Simulation summary

FeCoSi (P-62m), (10-10) surface plane, 15.2 Å film | r2SCAN | density of states within about 0.2 eV of the Fermi energy: 0.525 states/eV per atom | spin polarization around the Fermi energy: -49.78 % | maximum atom-resolved spin moment: 2.852 μB